r2SCAN gives L12 Zr3In a net magnetic moment of 0.0 μB per atom.
r2SCAN gives cubic Ti2NbPd (space group Fm-3m, #225) (remark: the magnetic order is undecided) a net magnetic moment of 0.0 μB per atom.
r2SCAN+U gives Cu5Cr2O10 (space group P-1) a net magnetic moment of 0.0 μB per atom.
r2SCAN+U+rVV10 predicts that monoclinic CuC5H6O4·H2O (space group P21/c, #14) (remark: the magnetic order is undecided) has a net magnetic moment of 0.1 μB per atom.
r2SCAN gives hexagonal Sc3Al (space group P63/mmc, #194) a net magnetic moment of 0.4 μB per atom.
r2SCAN predicts that cubic NaSbF6 (space group Fm-3m, #225) has a net magnetic moment of 0.0 μB per atom.
r2SCANh gives ZnMoN2 (space group P63mc) a net magnetic moment of 0.0 μB per atom.
r2SCAN gives orthorhombic Sr5Pt4 (space group Pnma, #62) a net magnetic moment of 0.0 μB per atom.
r2SCAN+rVV10 predicts that Mg2OsH4 (space group Cmcm) has a net magnetic moment of 0.0 μB per atom.
r2SCAN+rVV10 predicts that trigonal NaMn3Te6 (space group P-3m1, #164) has a net magnetic moment of 1.0 μB per atom.
r2SCAN+rVV10 gives orthorhombic YInTe3 (space group Cmc21, #36) a net magnetic moment of 0.0 μB per atom.
r2SCAN gives tetragonal NiPd4 (space group I4/mmm, #139) (remark: the magnetic order is undecided) a net magnetic moment of 0.4 μB per atom.
r2SCAN+U gives monoclinic Ag2Mn2Fe(PO4)3 (space group C2, #5) a net magnetic moment of 0.2 μB per atom.
HSE06 gives Cu2V2O7 (space group Fdd2) a net magnetic moment of 0.0 μB per atom.
r2SCAN predicts that rhombohedral Al6C3N2 (space group R-3m, #166) has a net magnetic moment of 0.0 μB per atom.
r2SCAN+U gives orthorhombic Mn2GaO2(BO3) (space group Pbam, #55) a net magnetic moment of 0.0 μB per atom.
r2SCAN predicts that tetragonal Na2Ca2Ta3O10 (space group I4/mmm, #139) has a net magnetic moment of 0.0 μB per atom.
r2SCAN predicts that tetragonal SrCo2Ge2 (space group I4/mmm, #139) has a net magnetic moment of 0.0 μB per atom.
r2SCAN predicts that orthorhombic KHCO2 (space group Cmcm, #63) has a net magnetic moment of 0.0 μB per atom.
r2SCAN gives scheelite SrWO4 (space group I41/a) a net magnetic moment of 0.0 μB per atom.
r2SCAN predicts that GaIr2O6 (space group P321) (remark: the magnetic order is undecided) has a net magnetic moment of 0.0 μB per atom.
r2SCAN gives tetragonal PrRuGe (space group P4/nmm, #129) (remark: 4f moments left out) a net magnetic moment of 0.0 μB per atom.
r2SCAN predicts that orthorhombic ordered Sr0.5Ca0.5H2 (space group Pnma, #62) has a net magnetic moment of 0.0 μB per atom.
r2SCAN+rVV10 gives cubic Cu6TiWS8 (space group F-43m, #216) a net magnetic moment of 0.0 μB per atom.
r2SCAN predicts that hexagonal Eu2IrGa3 (space group P63/mmc, #194) (remark: the magnetic order is undecided) has a net magnetic moment of 0.0 μB per atom.
r2SCAN predicts that BaHg8 (space group I4/mmm) has a net magnetic moment of 0.0 μB per atom.
vdW-DF-cx predicts that rucklidgeite (PbBi2Te4) (space group R-3m, #166) has a net magnetic moment of 0.0 μB per atom.
r2SCAN gives tetragonal Ru3PdGa4 (space group P4/mmm, #123) a net magnetic moment of 0.0 μB per atom.
r2SCAN predicts that ZrNi4P2 (space group P42/mnm) has a net magnetic moment of 0.0 μB per atom.
r2SCAN gives orthorhombic SrAg2GeS4 (space group Ama2, #40) a net magnetic moment of 0.0 μB per atom.
r2SCAN gives tetragonal Ti5SnSb2 (space group I4/mcm, #140) (remark: the magnetic order is undecided) a net magnetic moment of 0.1 μB per atom.
r2SCAN+rVV10 gives rhombohedral RbBS2 (space group R-3c, #167) a net magnetic moment of 0.0 μB per atom.